Calculated properties

amorphous InGaZnO_x (In/Ga/Zn molar ratio 2/1/1), O atom (bonded to 3 In and 1 Ga; 3.06 Å from the defect) at interstitial H (charge -1; as H on metal; nearest metals In at 1.7 Å, In at 2.1 Å, Zn at 2.5 Å, In at 3.2 Å and In at 3.4 Å) | r2SCAN meta-GGA (remark: not checked against measurements; a learned potential made the glass; usually not the lowest form at this charge; includes a lasting rearrangement of the glass; without the cell's charged background, about 0.2 eV higher per unit of positive charge; with the core hole its sign may differ) | initial-state O 1s binding-energy shift (relative to its element's mean in the defect-free film): 0.19 eV | initial-state O 1s binding-energy shift (relative to the same atom without the defect): -0.04 eV
low-density amorphous InGaZnO₄ (4.75 g/cm³), O atom (bonded to 1 In and 2 Zn; 3.89 Å from the defect) at interstitial H (charge -1; as H on metal; nearest metals Ga at 1.6 Å, Zn at 2.4 Å, Ga at 3.3 Å, Zn at 3.4 Å and Zn at 3.5 Å) | r2SCAN meta-GGA (remark: not checked against measurements; a learned potential made the glass; usually not the lowest form at this charge; without the cell's charged background, about 0.2 eV higher per unit of positive charge; with the core hole its sign may differ) | initial-state O 1s binding-energy shift (relative to its element's mean in the defect-free film): -0.23 eV | initial-state O 1s binding-energy shift (relative to the same atom without the defect): 0.04 eV
amorphous In-Ga mixed oxide with a molar In-to-Ga ratio of 2:1, O atom (bonded to 3 In and 1 Ga; 3.02 Å from the defect) at an O vacancy holding two H (charge 0; as two H on metals; the missing O was bonded to 4 In; nearest metals In at 2.1 Å, In at 2.2 Å, In at 2.6 Å, In at 2.6 Å and In at 3.5 Å) | r2SCAN meta-GGA (remark: not checked against measurements; a learned potential made the glass; with the core hole its sign may differ) | initial-state O 1s binding-energy shift (relative to its element's mean in the defect-free film): 0.03 eV | initial-state O 1s binding-energy shift (relative to the same atom without the defect): -0.04 eV
amorphous In-Zn mixed oxide with a molar In-to-Zn ratio of 1:3, O atom (bonded to 1 In and 3 Zn; 2.22 Å from the defect) at interstitial H (charge +1; as a hydroxyl; nearest metals Zn at 2.3 Å, Zn at 2.4 Å, Zn at 2.5 Å, Zn at 2.6 Å and Zn at 2.7 Å) | r2SCAN meta-GGA (remark: not checked against measurements; a learned potential made the glass; without the cell's charged background, about 0.2 eV higher per unit of positive charge; with the core hole its sign may differ) | initial-state O 1s binding-energy shift (relative to its element's mean in the defect-free film): -0.35 eV | initial-state O 1s binding-energy shift (relative to the same atom without the defect): 0.05 eV
amorphous InGaZnO_x (In/Ga/Zn molar ratio 4/2/3), O atom (bonded to 1 In, 1 Ga and 2 Zn; 3.77 Å from the defect) at interstitial H (charge +1; as a hydroxyl; nearest metals Zn at 2.3 Å, Zn at 2.4 Å, In at 2.7 Å, In at 2.8 Å and Ga at 2.9 Å) | r2SCAN meta-GGA (remark: not checked against measurements; a learned potential made the glass; the structure isn't a minimum in HSE06; includes a lasting rearrangement of the glass; without the cell's charged background, about 0.2 eV higher per unit of positive charge; with the core hole its sign may differ) | initial-state O 1s binding-energy shift (relative to its element's mean in the defect-free film): 0.23 eV | initial-state O 1s binding-energy shift (relative to the same atom without the defect): -0.23 eV
amorphous Ga-Zn mixed oxide with a molar Ga-to-Zn ratio of 1:1, O atom (bonded to 2 Ga and 1 Zn; 2.53 Å from the defect) at an O vacancy holding one H (charge -1; as H on metal; the missing O was bonded to 2 Ga and 2 Zn; nearest metals Ga at 1.5 Å, Ga at 1.6 Å, Zn at 1.9 Å, Zn at 2.4 Å and Zn at 2.9 Å) | r2SCAN meta-GGA (remark: not checked against measurements; a learned potential made the glass; metals trap two of the electrons, and in HSE06 such forms are almost never as stable as charge +1; without the cell's charged background, about 0.2 eV higher per unit of positive charge; with the core hole its sign may differ) | initial-state O 1s binding-energy shift (relative to its element's mean in the defect-free film): -0.10 eV | initial-state O 1s binding-energy shift (relative to the same atom without the defect): -0.11 eV
am-Ga₂O₃, O atom (bonded to 3 Ga; 3.75 Å from the defect) at interstitial H (charge -1; as a hydroxyl; nearest metals Ga at 2.5 Å, Ga at 2.5 Å, Ga at 2.6 Å, Ga at 2.7 Å and Ga at 2.7 Å) | r2SCAN meta-GGA (remark: not checked against measurements; a learned potential made the glass; metals trap two of the electrons, and in HSE06 such forms are almost never as stable as charge +1; includes a lasting rearrangement of the glass; without the cell's charged background, about 0.2 eV higher per unit of positive charge; with the core hole its sign may differ) | initial-state O 1s binding-energy shift (relative to its element's mean in the defect-free film): 0.82 eV | initial-state O 1s binding-energy shift (relative to the same atom without the defect): 0.12 eV
amorphous In-Ga-Zn oxide (In:Ga:Zn = 3:1:1), O atom (bonded to 2 In, 1 Ga and 1 Zn; 3.06 Å from the defect) at an O vacancy (charge 0; the missing O was bonded to 2 In and 2 Zn; nearest metals In at 1.7 Å, Zn at 2.1 Å, In at 2.2 Å, Zn at 2.6 Å and Ga at 3.2 Å) | r2SCAN meta-GGA (remark: not checked against measurements; a learned potential made the glass; with the core hole its sign may differ) | initial-state O 1s binding-energy shift (relative to its element's mean in the defect-free film): 0.84 eV | initial-state O 1s binding-energy shift (relative to the same atom without the defect): 0.17 eV
amorphous In-Ga mixed oxide with a molar In-to-Ga ratio of 3:1, O atom (bonded to 2 In and 1 Ga; 3.45 Å from the defect) at an O vacancy (charge 0; the missing O was bonded to 2 In and 1 Ga; nearest metals Ga at 1.6 Å, In at 2.0 Å, In at 2.2 Å, Ga at 3.0 Å and In at 3.5 Å) | r2SCAN meta-GGA (remark: not checked against measurements; a learned potential made the glass; with the core hole its sign may differ) | initial-state O 1s binding-energy shift (relative to its element's mean in the defect-free film): -0.10 eV | initial-state O 1s binding-energy shift (relative to the same atom without the defect): -0.06 eV
amorphous InGaZnO_x (In/Ga/Zn molar ratio 2/3/1), O atom (bonded to 2 Ga and 2 Zn; 2.64 Å from the defect) at interstitial H (charge -1; as H on metal; nearest metals Zn at 1.6 Å, Ga at 1.9 Å, Zn at 2.3 Å, Ga at 2.8 Å and Ga at 3.0 Å) | r2SCAN meta-GGA (remark: not checked against measurements; a learned potential made the glass; usually not the lowest form at this charge; without the cell's charged background, about 0.2 eV higher per unit of positive charge; with the core hole its sign may differ) | initial-state O 1s binding-energy shift (relative to its element's mean in the defect-free film): 0.02 eV | initial-state O 1s binding-energy shift (relative to the same atom without the defect): -0.07 eV
amorphous InGaZnO_x (In/Ga/Zn molar ratio 1/3/6), O atom (bonded to 1 Ga and 3 Zn; 3.74 Å from the defect) at interstitial H (charge +1; as a hydroxyl; nearest metals Ga at 2.3 Å, Zn at 2.5 Å, In at 2.6 Å, In at 2.9 Å and Ga at 2.9 Å) | r2SCAN meta-GGA (remark: not checked against measurements; a learned potential made the glass; without the cell's charged background, about 0.2 eV higher per unit of positive charge; with the core hole its sign may differ) | initial-state O 1s binding-energy shift (relative to its element's mean in the defect-free film): 0.13 eV | initial-state O 1s binding-energy shift (relative to the same atom without the defect): -0.10 eV
amorphous InGaZnO_x (In/Ga/Zn molar ratio 2/1/3), O atom (bonded to 1 In, 1 Ga and 2 Zn; 3.00 Å from the defect) at an O vacancy (charge 0; the missing O was bonded to 2 In, 1 Ga and 1 Zn; nearest metals Ga at 1.7 Å, In at 2.1 Å, In at 2.4 Å, Zn at 2.7 Å and Zn at 2.9 Å) | r2SCAN meta-GGA (remark: not checked against measurements; a learned potential made the glass; it may ionize in a larger cell; with the core hole its sign may differ) | initial-state O 1s binding-energy shift (relative to its element's mean in the defect-free film): 0.29 eV | initial-state O 1s binding-energy shift (relative to the same atom without the defect): 0.00 eV
amorphous In-Ga-Zn oxide (In:Ga:Zn = 1:3:2), O atom (bonded to 3 Ga; 3.70 Å from the defect) at interstitial H (charge -1; as a hydroxyl; nearest metals Ga at 2.5 Å, Zn at 2.5 Å, Ga at 2.6 Å, In at 3.0 Å and Zn at 3.4 Å) | r2SCAN meta-GGA (remark: not checked against measurements; a learned potential made the glass; metals trap two of the electrons, and in HSE06 such forms are almost never as stable as charge +1; without the cell's charged background, about 0.2 eV higher per unit of positive charge; with the core hole its sign may differ) | initial-state O 1s binding-energy shift (relative to its element's mean in the defect-free film): 0.61 eV | initial-state O 1s binding-energy shift (relative to the same atom without the defect): -0.15 eV
amorphous In-Ga-Zn oxide (In:Ga:Zn = 4:1:1), O atom (bonded to 3 In and 1 Zn; 2.47 Å from the defect) at an O vacancy (charge +2; the missing O was bonded to 4 In; nearest metals In at 2.3 Å, In at 2.3 Å, In at 2.5 Å, In at 2.6 Å and Ga at 3.7 Å) | r2SCAN meta-GGA (remark: not checked against measurements; a learned potential made the glass; without the cell's charged background, about 0.2 eV higher per unit of positive charge; with the core hole its sign may differ) | initial-state O 1s binding-energy shift (relative to its element's mean in the defect-free film): 0.42 eV | initial-state O 1s binding-energy shift (relative to the same atom without the defect): 0.63 eV
amorphous InGaZnO_x (In/Ga/Zn molar ratio 1/1/4), O atom (bonded to 2 Ga and 1 Zn; 3.07 Å from the defect) at interstitial H (charge -1; as a hydroxyl; nearest metals Zn at 2.2 Å, Zn at 2.4 Å, Zn at 2.4 Å, Ga at 2.6 Å and In at 2.9 Å) | r2SCAN meta-GGA (remark: not checked against measurements; a learned potential made the glass; it may ionize in a larger cell; metals trap two of the electrons, and in HSE06 such forms are almost never as stable as charge +1; without the cell's charged background, about 0.2 eV higher per unit of positive charge; with the core hole its sign may differ) | initial-state O 1s binding-energy shift (relative to its element's mean in the defect-free film): -0.05 eV | initial-state O 1s binding-energy shift (relative to the same atom without the defect): -0.15 eV
amorphous In-Ga-Zn oxide (In:Ga:Zn = 5:1:3), O atom (bonded to 2 In and 2 Zn; 3.16 Å from the defect) at an O vacancy holding one H (charge +1; as H on metal; the missing O was bonded to 3 In and 1 Zn; nearest metals In at 1.9 Å, In at 2.5 Å, In at 2.5 Å, Zn at 2.6 Å and In at 3.3 Å) | r2SCAN meta-GGA (remark: not checked against measurements; a learned potential made the glass; includes a lasting rearrangement of the glass; without the cell's charged background, about 0.2 eV higher per unit of positive charge; with the core hole its sign may differ) | initial-state O 1s binding-energy shift (relative to its element's mean in the defect-free film): 0.33 eV | initial-state O 1s binding-energy shift (relative to the same atom without the defect): 0.00 eV
amorphous InGaZnO_x (In/Ga/Zn molar ratio 1/1/2), O atom (bonded to 2 Ga and 1 Zn; 2.78 Å from the defect) at interstitial H (charge +1; as a hydroxyl; nearest metals Ga at 2.4 Å, Zn at 2.5 Å, Ga at 3.2 Å, In at 3.3 Å and In at 3.6 Å) | r2SCAN meta-GGA (remark: not checked against measurements; a learned potential made the glass; without the cell's charged background, about 0.2 eV higher per unit of positive charge; with the core hole its sign may differ) | initial-state O 1s binding-energy shift (relative to its element's mean in the defect-free film): 0.24 eV | initial-state O 1s binding-energy shift (relative to the same atom without the defect): 0.09 eV
amorphous Ga-Zn mixed oxide with a molar Ga-to-Zn ratio of 1:2, O atom (bonded to 1 Ga and 2 Zn; 2.75 Å from the defect) at an O vacancy (charge 0; the missing O was bonded to 4 Zn; nearest metals Zn at 1.5 Å, Zn at 1.5 Å, Zn at 1.8 Å, Ga at 2.9 Å and Zn at 3.0 Å) | r2SCAN meta-GGA (remark: not checked against measurements; a learned potential made the glass; with the core hole its sign may differ) | initial-state O 1s binding-energy shift (relative to its element's mean in the defect-free film): -0.69 eV | initial-state O 1s binding-energy shift (relative to the same atom without the defect): -0.17 eV
amorphous InGaZnO_x (In/Ga/Zn molar ratio 3/2/1), O atom (neighbours Ga at 1.84 Å (which has 4 O), Zn at 1.96 Å (4 O), In at 2.04 Å (4 O); 2.72 Å from the defect) at an O vacancy (charge +2; the missing O was bonded to 2 In and 1 Zn; nearest metals In at 2.3 Å, In at 2.6 Å, Zn at 2.8 Å, Ga at 2.9 Å and Ga at 3.4 Å) | r2SCAN meta-GGA (remark: not checked against measurements; a learned potential made the glass; without the cell's charged background, about 0.2 eV higher per unit of positive charge; with the core hole its sign may differ) | initial-state O 1s binding-energy shift (relative to its element's mean in the defect-free film): 0.05 eV | initial-state O 1s binding-energy shift (relative to the same atom without the defect): 0.71 eV
amorphous In-Ga mixed oxide with a molar In-to-Ga ratio of 1:1, O atom (bonded to 1 In and 2 Ga; 3.35 Å from the defect) at interstitial H (charge +1; as a hydroxyl; nearest metals In at 2.7 Å, In at 2.7 Å, In at 2.7 Å, Ga at 3.0 Å and In at 3.3 Å) | r2SCAN meta-GGA (remark: not checked against measurements; a learned potential made the glass; without the cell's charged background, about 0.2 eV higher per unit of positive charge; with the core hole its sign may differ) | initial-state O 1s binding-energy shift (relative to its element's mean in the defect-free film): 0.38 eV | initial-state O 1s binding-energy shift (relative to the same atom without the defect): -0.02 eV
amorphous InGaZnO_x (In/Ga/Zn molar ratio 1/2/1), O atom (neighbours Ga at 1.88 Å (which has 5 O), Zn at 1.89 Å (3 O), Zn at 2.11 Å (4 O), In at 2.36 Å (6 O); 2.41 Å from the defect) at an O vacancy holding one H (charge +1; as H on metal; the missing O was bonded to 1 Ga and 3 Zn; nearest metals Zn at 1.7 Å, Zn at 1.9 Å, Zn at 2.1 Å, Ga at 2.7 Å and In at 3.5 Å) | r2SCAN meta-GGA (remark: not checked against measurements; a learned potential made the glass; without the cell's charged background, about 0.2 eV higher per unit of positive charge; with the core hole its sign may differ) | initial-state O 1s binding-energy shift (relative to its element's mean in the defect-free film): -0.06 eV | initial-state O 1s binding-energy shift (relative to the same atom without the defect): 0.81 eV
amorphous In-Zn mixed oxide with a molar In-to-Zn ratio of 2:1, O atom (bonded to 3 In and 1 Zn; 3.32 Å from the defect) at interstitial H (charge -1; as a hydroxyl; nearest metals Zn at 2.5 Å, Zn at 2.6 Å, In at 2.6 Å, In at 2.6 Å and In at 2.8 Å) | r2SCAN meta-GGA (remark: not checked against measurements; a learned potential made the glass; it may ionize in a larger cell; metals trap two of the electrons, and in HSE06 such forms are almost never as stable as charge +1; includes a lasting rearrangement of the glass; without the cell's charged background, about 0.2 eV higher per unit of positive charge; with the core hole its sign may differ) | initial-state O 1s binding-energy shift (relative to its element's mean in the defect-free film): -0.12 eV | initial-state O 1s binding-energy shift (relative to the same atom without the defect): -0.39 eV
amorphous InGaZnO_x (In/Ga/Zn molar ratio 10/1/1), O atom (bonded to 3 In; 3.22 Å from the defect) at interstitial H (charge +1; as a hydroxyl; nearest metals In at 2.5 Å, In at 2.7 Å, Ga at 2.7 Å, In at 2.8 Å and In at 2.9 Å) | r2SCAN meta-GGA (remark: not checked against measurements; a learned potential made the glass; includes a lasting rearrangement of the glass; without the cell's charged background, about 0.2 eV higher per unit of positive charge; with the core hole its sign may differ) | initial-state O 1s binding-energy shift (relative to its element's mean in the defect-free film): 0.28 eV | initial-state O 1s binding-energy shift (relative to the same atom without the defect): 0.55 eV
amorphous In-Ga-Zn oxide (In:Ga:Zn = 5:1:6), O atom (bonded to 2 In and 2 Zn; 3.59 Å from the defect) at an O vacancy holding two H (charge 0; as two H on metals; the missing O was bonded to 2 In and 1 Ga; nearest metals Ga at 1.8 Å, In at 2.1 Å, Zn at 3.0 Å, In at 3.2 Å and Zn at 3.4 Å) | r2SCAN meta-GGA (remark: not checked against measurements; a learned potential made the glass; includes a lasting rearrangement of the glass; with the core hole its sign may differ) | initial-state O 1s binding-energy shift (relative to its element's mean in the defect-free film): -0.21 eV | initial-state O 1s binding-energy shift (relative to the same atom without the defect): -0.16 eV
amorphous InGaZnO_x (In/Ga/Zn molar ratio 3/1/2), O atom (bonded to 2 In, 1 Ga and 1 Zn; 2.68 Å from the defect) at interstitial H (charge -1; as H on metal; nearest metals Zn at 1.8 Å, In at 1.9 Å, Zn at 2.5 Å, In at 2.7 Å and Ga at 3.3 Å) | r2SCAN meta-GGA (remark: not checked against measurements; a learned potential made the glass; usually not the lowest form at this charge; includes a lasting rearrangement of the glass; without the cell's charged background, about 0.2 eV higher per unit of positive charge; with the core hole its sign may differ) | initial-state O 1s binding-energy shift (relative to its element's mean in the defect-free film): -0.39 eV | initial-state O 1s binding-energy shift (relative to the same atom without the defect): -0.11 eV
amorphous In-Ga mixed oxide with a molar In-to-Ga ratio of 1:5, O atom (bonded to 1 In and 2 Ga; to 3 Ga without the defect; 4.00 Å from the defect) at interstitial H (charge -1; as a hydroxyl; nearest metals Ga at 2.5 Å, Ga at 2.5 Å, Ga at 2.7 Å, Ga at 3.0 Å and Ga at 3.1 Å) | r2SCAN meta-GGA (remark: not checked against measurements; a learned potential made the glass; metals trap two of the electrons, and in HSE06 such forms are almost never as stable as charge +1; includes a lasting rearrangement of the glass; without the cell's charged background, about 0.2 eV higher per unit of positive charge; with the core hole its sign may differ) | initial-state O 1s binding-energy shift (relative to its element's mean in the defect-free film): -0.21 eV | initial-state O 1s binding-energy shift (relative to the same atom without the defect): -0.31 eV
amorphous InGaZnO_x (In/Ga/Zn molar ratio 2/1/2), O atom (bonded to 1 In, 1 Ga and 2 Zn; 3.39 Å from the defect) at an O vacancy (charge +2; the missing O was bonded to 1 In and 3 Zn; nearest metals Zn at 1.8 Å, Zn at 2.7 Å, In at 3.1 Å, Zn at 3.5 Å and Ga at 3.6 Å) | r2SCAN meta-GGA (remark: not checked against measurements; a learned potential made the glass; includes a lasting rearrangement of the glass; without the cell's charged background, about 0.2 eV higher per unit of positive charge; with the core hole its sign may differ) | initial-state O 1s binding-energy shift (relative to its element's mean in the defect-free film): 0.09 eV | initial-state O 1s binding-energy shift (relative to the same atom without the defect): -0.17 eV
amorphous In-Zn mixed oxide with a molar In-to-Zn ratio of 5:1, O atom (bonded to 4 In; 3.35 Å from the defect) (the higher in shift of 2 such) at an O vacancy holding one H (charge -1; as H on metal; the missing O was bonded to 3 In; nearest metals In at 1.9 Å, In at 2.0 Å, In at 2.4 Å, In at 2.7 Å and Zn at 4.0 Å) | r2SCAN meta-GGA (remark: not checked against measurements; a learned potential made the glass; the structure isn't a minimum in HSE06; it may ionize in a larger cell; metals trap two of the electrons, and in HSE06 such forms are almost never as stable as charge +1; without the cell's charged background, about 0.2 eV higher per unit of positive charge; with the core hole its sign may differ) | initial-state O 1s binding-energy shift (relative to its element's mean in the defect-free film): 0.41 eV | initial-state O 1s binding-energy shift (relative to the same atom without the defect): -0.23 eV
amorphous In-Ga-Zn oxide (In:Ga:Zn = 1:4:1), O atom (bonded to 2 Ga and 2 Zn; 3.61 Å from the defect) at interstitial H (charge -1; as H on metal; nearest metals Ga at 1.6 Å, Ga at 2.9 Å, Ga at 3.1 Å, In at 3.2 Å and In at 3.2 Å) | r2SCAN meta-GGA (remark: not checked against measurements; a learned potential made the glass; usually not the lowest form at this charge; includes a lasting rearrangement of the glass; without the cell's charged background, about 0.2 eV higher per unit of positive charge; with the core hole its sign may differ) | initial-state O 1s binding-energy shift (relative to its element's mean in the defect-free film): 0.63 eV | initial-state O 1s binding-energy shift (relative to the same atom without the defect): 0.00 eV
amorphous In-Zn oxide (In:Zn = 1:5), O atom (bonded to 1 In and 3 Zn; 2.73 Å from the defect) at interstitial H (charge -1; as H on metal; nearest metals Zn at 1.6 Å, Zn at 1.7 Å, Zn at 2.7 Å, Zn at 2.7 Å and Zn at 2.8 Å) | r2SCAN meta-GGA (remark: not checked against measurements; a learned potential made the glass; usually not the lowest form at this charge; without the cell's charged background, about 0.2 eV higher per unit of positive charge; with the core hole its sign may differ) | initial-state O 1s binding-energy shift (relative to its element's mean in the defect-free film): -0.14 eV | initial-state O 1s binding-energy shift (relative to the same atom without the defect): -0.25 eV
amorphous In-Zn mixed oxide with a molar In-to-Zn ratio of 1:2, O atom (bonded to 4 Zn; 3.25 Å from the defect) at an O vacancy (charge 0; the missing O was bonded to 1 In and 3 Zn; nearest metals In at 1.9 Å, Zn at 2.0 Å, Zn at 2.5 Å, Zn at 2.6 Å and Zn at 3.3 Å) | r2SCAN meta-GGA (remark: not checked against measurements; a learned potential made the glass; the structure isn't a minimum in HSE06; includes a lasting rearrangement of the glass; with the core hole its sign may differ) | initial-state O 1s binding-energy shift (relative to its element's mean in the defect-free film): 0.52 eV | initial-state O 1s binding-energy shift (relative to the same atom without the defect): 0.20 eV
amorphous Ga-Zn mixed oxide with a molar Ga-to-Zn ratio of 5:1, O atom (of a hydroxyl; neighbours Ga at 1.84 Å (which has 4 O), Ga at 1.89 Å (5 O); H at 1.044 Å; 1.04 Å from the defect) at interstitial H (charge +1; as a hydroxyl; nearest metals Ga at 2.3 Å, Ga at 2.4 Å, Zn at 2.4 Å, Ga at 2.7 Å and Ga at 2.8 Å) | r2SCAN meta-GGA (remark: not checked against measurements; a learned potential made the glass; without the cell's charged background, about 0.2 eV higher per unit of positive charge; with the core hole its sign may differ) | initial-state O 1s binding-energy shift (relative to its element's mean in the defect-free film): 0.50 eV | initial-state O 1s binding-energy shift (relative to the same atom without the defect): 0.61 eV